Simulation summary

α-cristobalite SiO2(101) with 4.9 single silanols per nm², band of the bend of CH bonded to two C and O (mixed with the umbrella of CH3 bonded to C; 2 modes per cell) at the reacting site after the step O-SiMe3* + AlMe2(OiPr) → O-AlMe(OiPr)* + SiMe4 (earlier: SiMe3(NMe2) binds at O-H and loses NMe2 as HNMe2), 1.6 nm² cell / r²SCAN+rVV10 (remark: not checked against measurements; the product may have lower forms) / infrared intensity (per cell, field normal to the surface): 7.2 km/mol
β-Si3N4(0001) covered with NH2 (6.0 nm⁻²) and NH (6.0 nm⁻²), band of the antisymmetric N-H stretch of NH2 bonded to Hf (one mode per cell) at the reacting site before the step N-Hf(NH2)(NMe2)2* + NH3 → N-Hf(NH2)2(NMe2)* + HNMe2 (earlier: Hf(NMe2)4 binds at N-H and loses NMe2 as HNMe2, then NH3 replaces the grafted group's NMe2 with NH2, releasing HNMe2), cell area 1.5 nm² / PBEsol (remark: not checked against measurements) / infrared intensity (per cell, field normal to the surface): 0.0 km/mol
OH/Si(111) at 1 ML coverage (one OH atop each surface Si), band of the symmetric C-H stretch of CH3 bonded to Si (3 modes per cell) at the reacting site after the step O-H* + SiMe3(NMe2) → O-SiMe3* + HNMe2, cell area 1.2 nm² / PBEsol (remark: not checked against measurements; an idealized termination; the product may have lower forms) / infrared intensity (per cell, field normal to the surface): 10 km/mol